Simulation summary

SiCl2 adsorbed on Si-terminated IrSi(011) (axes b < a < c)
functional: RPBE//rev-vdW-DF2
remark: the same calculation in rev-vdW-DF2 missed its lab check on binding energies; some starts fell apart, so it may be short-lived
harmonic-oscillator adsorption free energy at 10 Pa, 200 °C: -0.92 eV
harmonic-oscillator adsorption free energy at 10 Pa, 300 °C: -0.66 eV
harmonic-oscillator adsorption free energy at 10 Pa, 400 °C: -0.40 eV

Si2H6 adsorbed on Si-terminated C54-TiSi2(111)
functional: optB88-vdW//rev-vdW-DF2
remark: the same calculation in rev-vdW-DF2 missed its lab check on binding energies; some starts fell apart, so it may be short-lived
harmonic-oscillator adsorption free energy at 10 Pa, 200 °C: 0.63 eV
harmonic-oscillator adsorption free energy at 10 Pa, 300 °C: 0.87 eV
harmonic-oscillator adsorption free energy at 10 Pa, 400 °C: 1.10 eV